Computed values

Within r²SCAN, K2CN2 [I4/mmm] is found to have a lattice parameter a of 5.173 Å, a unit cell dimension c of 9.089 Å, a crystallographic density D_x of 1.614 g cm⁻³ and an avg. NN distance r_NN of 1.858 Å.